Simulation summary

interstitial O near the a-HfO₂/a-Al₂O₃ interface, 1.9 Å into the amorphous Al2O3 from interface 1, bonded to 1 Al + 2 Hf at charge +2, bonded to 2 Al + 1 Hf at charge -2 | HISS (remark: one site in one model; a metastable level in HSE06; the defect moves or rebonds away from this site; not converged with the cell's size; its depth differs with its charge; the same calculation in HSE06 missed its lab check) | thermodynamic transition level ε(-1/-2) relative to the valence band maximum of amorphous HfO₂: 2.44 eV
V_O+2H near the interface of a-HfO₂ on a-SiO₂ (model 2), 0.3 Å into the amorphous HfO2 from interface 1 | HISS (remark: one site in one model; includes a wider rearrangement of the stack; its depth differs with its charge; the same calculation in HSE06 missed its lab check) | thermodynamic transition level ε(+2/0) relative to the valence band maximum of amorphous HfO₂: 3.82 eV